Simulation summary

1. hexagonal WP (tungsten phosphide) (space group P63mc, hexagonal): RPBE (remark: doubtful) mean Fermi speed 4.265 10⁵ m/s
2. hexagonal Ag2 Bi1 (space group P6/mmm, hexagonal): LAK mean Fermi speed 8.739 10⁵ m/s
3. orthorhombic Zn (zinc) (space group Fmmm, orthorhombic): DFT-PBEsol (remark: doubtful) mean Fermi speed 15.39 10⁵ m/s
4. ThPb (space group R-3m): DFT-r2SCAN mean Fermi speed 5.143 10⁵ m/s, ΔE relative to I41/amd 83.83 meV/atom
5. rhombohedral Ge1 Mn1 Se1 Te1 (space group R3m, rhombohedral): DFT-PBEsol (remark: not the ground state) mean Fermi speed 3.706 10⁵ m/s, maximum local spin moment 4.111 μ_B
6. Cu3In (space group P-3m1), at 4 GPa: WC mean Fermi speed 8.890 10⁵ m/s
7. full-Heusler FeCo2Ge: RPBE mean Fermi speed 3.454 10⁵ m/s, maximum local spin moment 2.902 μ_B
8. hexagonal ordered Hf0.5Zr0.5N (space group P-6m2, hexagonal), uniaxial [1-100] strain of +0.5%: LAK (remark: doubtful) mean Fermi speed 4.611 10⁵ m/s